First-principles data

Formula & Symmetry & System & Functional & Result \\
\hline
NaIn26As26I & #160 & - & HSEsol & mass density 5.58 g/cc \\
dysprosium oxysulfide & #194 & (21-30) surface & r2SCAN meta-GGA & surface energy σ 1.2 J/m^2 \\